Computed values

| Crystal | System | Theory | Remark | Result |
|---|---|---|---|---|
| amorphous multicomponent oxide with In, Ga and Zn cations in a mole ratio of 1:3:2 | metal with a share of the trapped electrons at interstitial H (charge -1; with two electrons trapped on metals) | r2SCAN meta-GGA | such values missed their lab check; a learned potential made the glass; some sites include a lasting rearrangement of the glass; most sites are probably less stable than at charge +1 | ⁷¹Ga nuclear quadrupole coupling constant C_Q (largest absolute value, 15 sites with Ga in that position) 31.9 MHz; site-to-site variation (1σ) in the magnitude of the ⁷¹Ga nuclear quadrupole coupling constant C_Q among 15 gallium sites 6.3 MHz |
| amorphous InGaZnO4 with a low mass density of 5.24 g cm⁻³ | nearest metal to an H on metal at an O vacancy holding two H (charge +2) | LAK on r2SCAN geometries | such values missed their lab check; a learned potential made the glass; some sites include a lasting rearrangement of the glass | site-averaged magnitude of the ⁷¹Ga NMR quadrupolar coupling C_Q (6 such Ga sites) 14.1 MHz; magnitude of the weakest ⁷¹Ga NMR quadrupolar coupling C_Q among 6 such Ga sites 9.8 MHz; ⁷¹Ga nuclear quadrupole coupling constant C_Q (largest absolute value, 6 sites with Ga in that position) 21.4 MHz; site-to-site variation (1σ) in the magnitude of the ⁷¹Ga nuclear quadrupole coupling constant C_Q among 6 gallium sites 5.2 MHz |
| amorphous In-Ga oxide (In:Ga = 1:5) | metal with a share of the trapped electrons at an O vacancy holding one H (charge -1; with two electrons trapped on metals) | HSE06 on r2SCAN geometries | such values missed their lab check; a learned potential made the glass; some sites include a lasting rearrangement of the glass; most sites are probably less stable than at charge +1 | site-averaged magnitude of the ⁷¹Ga NMR quadrupolar coupling C_Q (7 such Ga sites) 19.2 MHz; magnitude of the weakest ⁷¹Ga NMR quadrupolar coupling C_Q among 7 such Ga sites 6.4 MHz; ⁷¹Ga nuclear quadrupole coupling constant C_Q (largest absolute value, 7 sites with Ga in that position) 26.4 MHz; site-to-site variation (1σ) in the magnitude of the ⁷¹Ga nuclear quadrupole coupling constant C_Q among 7 gallium sites 6.6 MHz |
| amorphous In-Ga-Zn oxide (In:Ga:Zn = 2:3:1) | metal with a share of the trapped electrons at interstitial H (charge -1; with two electrons trapped on metals) | r2SCAN meta-GGA | such values missed their lab check; a learned potential made the glass; some sites may ionize in a larger cell; some sites include a lasting rearrangement of the glass; most sites are probably less stable than at charge +1 | site-averaged magnitude of the ⁷¹Ga NMR quadrupolar coupling C_Q (7 such Ga sites) 22.3 MHz; magnitude of the weakest ⁷¹Ga NMR quadrupolar coupling C_Q among 7 such Ga sites 13.7 MHz; ⁷¹Ga nuclear quadrupole coupling constant C_Q (largest absolute value, 7 sites with Ga in that position) 38.4 MHz; site-to-site variation (1σ) in the magnitude of the ⁷¹Ga nuclear quadrupole coupling constant C_Q among 7 gallium sites 8.8 MHz |
| amorphous multicomponent oxide with In, Ga and Zn cations in a mole ratio of 3:2:1 | metal atom (of those within 4 Å) whose 1s level changes most at interstitial H (charge +1) | LAK on r2SCAN geometries | such values missed their lab check; a learned potential made the glass | site-averaged magnitude of the ⁷¹Ga NMR quadrupolar coupling C_Q (4 such Ga sites) 19.2 MHz; magnitude of the weakest ⁷¹Ga NMR quadrupolar coupling C_Q among 4 such Ga sites 14.0 MHz; ⁷¹Ga nuclear quadrupole coupling constant C_Q (largest absolute value, 4 sites with Ga in that position) 28.8 MHz; site-to-site variation (1σ) in the magnitude of the ⁷¹Ga nuclear quadrupole coupling constant C_Q among 4 gallium sites 6.6 MHz |
| amorphous multicomponent oxide with In, Ga and Zn cations in a mole ratio of 5:1:3 | nearest metal to an H on metal at an O vacancy holding one H (charge +1) | r2SCAN meta-GGA | such values missed their lab check; a learned potential made the glass | site-averaged magnitude of the ⁷¹Ga NMR quadrupolar coupling C_Q (4 such Ga sites) 17.0 MHz; magnitude of the weakest ⁷¹Ga NMR quadrupolar coupling C_Q among 4 such Ga sites 6.6 MHz; ⁷¹Ga nuclear quadrupole coupling constant C_Q (largest absolute value, 4 sites with Ga in that position) 21.9 MHz; site-to-site variation (1σ) in the magnitude of the ⁷¹Ga nuclear quadrupole coupling constant C_Q among 4 gallium sites 7.1 MHz |